The etch step (*Si)SiH3 + *Si-H → *Si-*Si + SiH4(g), where the two that stay were already bonded before the step (SiH4 leaving, with a neighbour's H; once the site has reacted with 2 H2) on dimer-reconstructed Si(100)-(2×1) surface with each dimer atom capped by one H (surface area of 1.18 nm² per cell) was studied in RPBE//r²SCAN+rVV10 (remark: not checked against measurements), where its reaction energy to the separated products, at the best site found equals 0.73 eV and its ΔE<sub>rxn</sub> (to adsorbed products) equals 1.31 eV.

The reaction BuCHCH2 → C6H12(CH3)* (in which the surface's Si-C bond parts, with what it took from the surface in brackets; BuCHCH2 = 1-hexene) on methylated amorphous SiO<sub>2</sub> with 2.8 × 10¹⁴ Si-CH<sub>3</sub>/cm² and 1.4 × 10¹⁴ OH/cm² (SiOCH model) (A = 1.45 nm² per cell) was studied in rev-vdW-DF2//r²SCAN+rVV10 (remark: not checked against measurements; one patch of a glass that a learned potential made; the slab may have a lower form), where its ΔE<sub>rxn</sub> (separated reactants → adsorbed products) equals -1.07 eV.

the reaction Rh(CH3NC(CH2)NCH3)(CO)2* → Rh(CO)2* + CH3NC(CH2)NCH3* on Si-terminated MnP-type RhSi(011) (axes b < a < c) was studied in optB88-vdW//rev-vdW-DF2 (remark: this method puts whole depositions too far uphill), where its reaction energy with each species adsorbed separately equals -0.18 eV.

Within optB88-vdW//rev-vdW-DF2, the reaction Al(C2H5)(acac)* → Al(acac)* + C2H5* on Al-terminated θ-CuAl2(001) (acac: acetylacetonate) (remark: this method puts whole depositions too far uphill; the surface itself rearranges) is found to have a reaction energy with each species adsorbed separately of 0.67 eV.

Within r²SCAN+rVV10//rev-vdW-DF2, the reaction NH<sub>3</sub>* + Br* → NH<sub>2</sub>* + HBr* on Al-terminated γ-TiAl(110) (remark: not checked against measurements; the slab's lower magnetic state isn't used) is found to have a reaction energy with each species adsorbed separately of 1.13 eV.

Within optB88-vdW//rev-vdW-DF2, the elementary step AlHCl<sub>2</sub>* → AlHCl* + Cl* at the Al/Ir-terminated (110) surface of IrAl (remark: this method puts whole depositions too far uphill; a bond is so stretched that an adsorbate may be little more than its pieces) is found to have a reaction energy with each species adsorbed separately of 0.35 eV.

The reaction HfCl4 → HfCl3* + Cl* at a full inhibitor layer of ethanethiol (bound by EtSH → C2H5S* + ½ H2; 6.1 per nm²) on bare Cu(111) surface (A = 1.48 nm² per cell) was studied in optB88-vdW//r²SCAN+rVV10 (remark: not checked against measurements; a product has no bond to the surface, and might desorb; includes a rearrangement of the surface; the inhibitors move aside, over an unknown barrier), where its ΔE<sub>rxn</sub> (separated reactants → adsorbed products) equals -0.10 eV.

cyclo[CH(CH<sub>2</sub>CH<sub>3</sub>)CH<sub>2</sub>CH<sub>2</sub>CH<sub>2</sub>CH<sub>2</sub>]* + * → cyclo[C(CH<sub>2</sub>CH<sub>3</sub>)CH<sub>2</sub>CH<sub>2</sub>CH<sub>2</sub>CH<sub>2</sub>]* + H* over Ru(0001) was studied in rev-vdW-DF2 (remark: not checked against measurements), where its reaction energy with each species adsorbed separately equals 0.06 eV.

Within r²SCAN+rVV10//rev-vdW-DF2, the decomposition of surface-bound Al(CH3)Cl2 to surface-bound AlCl2 and CH3 on aluminum-terminated Al3Ta(110) (remark: this method puts whole depositions too far uphill) is found to have a reaction energy with each species adsorbed separately of 0.75 eV.

Within optB88-vdW//r²SCAN+rVV10, the reaction O-[C3H9Si]* + MoCl5 → O-MoCl4* + [C3H9Si]Cl at a full inhibitor layer of (dimethylamino)trimethylsilane (bound by SiMe3(NMe2) + H* → SiC3H9* + C2H7N; 3.4 per nm²), less one molecule per cell, on amorphous TiO<sub>2</sub> surface bearing 4.1 OH groups per nm² (A = 1.46 nm² per cell) (remark: not checked against measurements; one patch of a glass that a learned potential made) is found to have a ΔE<sub>rxn</sub> (separated reactants → adsorbed products) of -1.25 eV.

The reaction Si-C + HF → Si-F + H-C of one molecule with one Si-C bond in OSG (SiCOH) with a Si-CH<sub>2</sub>-Si to Si-O-Si ratio of 1:3 (Si<sub>32</sub>C<sub>16</sub>O<sub>48</sub>H<sub>32</sub> cell) (on average for 3 bonds taken as representative) was studied in PBE0-D3(BJ) on r²SCAN+rVV10 geometries (remark: the same calculation in r2SCAN+rVV10 missed its lab check on reaction energies; the glass is a bond-switching model), where its reaction energy relative to the gas-phase molecule and the pristine glass (negative = exothermic) equals -0.56 eV.

The reaction Si-CH3 + H2 → Si-H + CH4 of one molecule with one Si-CH3 bond in organosilicate glass (SiCOH) with one methyl group to three Si (modelled as Si30C10O55H30) (at one 1.83 Å bond picked as typical, with the attacked Si bonded to 3 O and 1 C, and the leaving C to 3 H and 1 Si at angles of 110°, 111° and 112° to the bond) was studied in r²SCAN+rVV10 (remark: this method missed its lab check on reaction energies; the glass is a bond-switching model), where its reaction energy E<sub>rxn</sub> (w.r.t. the isolated molecule and bare glass, by-product outgassed, negative if downhill) equals -0.03 eV.

the elementary reaction N<sub>2</sub>H<sub>4</sub>* + Br* → NH<sub>2</sub>NH* + HBr* on ε-TaN(10-11) with N termination was studied in RPBE//rev-vdW-DF2 (remark: not checked against measurements), where its reaction energy with each species adsorbed separately equals 1.36 eV.

The reaction [C6H13S]* + HfCl4 → Cl* + [C6H13S]HfCl3 at a full inhibitor layer of hexanethiol (bound by HexSH + OH* → C6H13S* + H2O; 4.2 per nm²), less one molecule per cell, on amorphous HfO<sub>2</sub> surface bearing 6.7 OH groups per nm² (A = 1.19 nm² per cell) was studied in rev-vdW-DF2//r²SCAN+rVV10 (remark: not checked against measurements; in the adsorbed product the ligand only bridges to the surface; one patch of a glass that a learned potential made), where its ΔE<sub>rxn</sub> (separated reactants → adsorbed products) equals -0.90 eV.

the reaction CCO* → C2* + O* on Ir(211) was studied in RPBE//rev-vdW-DF2 (remark: not checked against measurements), where its reaction energy with each species adsorbed separately equals -0.20 eV.

Within optB88-vdW//rev-vdW-DF2, the reaction chain-C6* → 2 CCC* on Si-terminated tetragonal WSi2(112) (chain-C6: a chain of bare carbon atoms) (remark: not checked against measurements; the surface itself rearranges) is found to have a reaction energy with each species adsorbed separately of 0.52 eV.